Simulation summary

According to LDA, Zn substituting for Fe in Nb2V3Fe in R-3m (1 in 4) (remark: doubtful: it includes the strain energy of another functional's geometry) has a ΔE_sub of 0.95 eV.

At the HSE06 level, a vanadium substitutional on gold in purple plague (AuAl2) in Fm-3m, cubic (site fraction 1/8) (remark: doubtful) shows a ΔE_sub of 3.06 eV.

According to optPBE-vdW, a tantalum substitutional on titanium in C5 Hf4 Ti1 in I4/m, tetragonal (site fraction 1/4) (remark: doubtful: it includes the strain energy of another functional's geometry) has a ΔE_sub of -0.14 eV.

At the TM level, an indium substitutional on magnesium in Mg2 Pt9 Y1 in P4/mmm, tetragonal (site fraction 1/4) (remark: doubtful: it includes the strain energy of another functional's geometry) shows a ΔE_sub of 0.41 eV.

According to PBEsol, a hafnium substitutional on scandium in In1 Ru1 Sc1 Zr1 in P4mm, tetragonal (site fraction 1/8) has a ΔE_sub of 0.48 eV.

At the GAM level, a nickel substitutional on platinum (site 1 of 3) in monoclinic Pt3Si (site fraction 1/24) (remark: doubtful: it includes the strain energy of another functional's geometry) shows a ΔE_sub of 0.03 eV.

At the PBEsol level, an oxygen substitutional on nitrogen (next to 2 Al, 3 In and 1 Sc) in Al1 In3 N6 Sc2 in P2/m, monoclinic (site fraction 1/12) shows a ΔE_sub of -2.09 eV.

At the HSE06 level, a selenium substitutional on sulfur in Pb2 S1 Sn1 Te2 in P-3m1, trigonal (site fraction 1/4) (remark: doubtful: it includes the strain energy of another functional's geometry) shows a ΔE_sub of -0.18 eV.

At the MACE-MPA-0 (machine-learned potential) level, a nitrogen substitutional on oxygen (site 1 of 4) in Ba4 O10 Ru3 in Cmce, orthorhombic (site fraction 1/20) shows a ΔE_sub of 2.27 eV.

According to PET-OMat-S (machine-learned potential), an arsenic substitutional on nitrogen in Cl3 La4 N1 S3 in P63mc, hexagonal (site fraction 1/4) has a ΔE_sub of 3.48 eV.

At the PBEsol level, an antimony substitutional on tantalum in N3 Nb1 Ta2 in P63/mmc, hexagonal (site fraction 1/16) shows a ΔE_sub of 5.78 eV.

According to r2SCAN+D4, Bi substituting for S (site 3 of 3) in hexagonal Ga2S3 in P61 (1 in 18) has a ΔE_sub of 2.45 eV.